With LDA, we obtain for PbZnO2 (P4mm) (-2% axial strain in the [100] direction) a volume per atom of 16 Å³ per atom. Calculations on ReMo3S5Se3 (Cm) (+2.4% biaxial strain parallel to (100), zero out-of-plane strain) with PBE+D3(BJ) yield a calculated band-gap energy of 0.0 eV.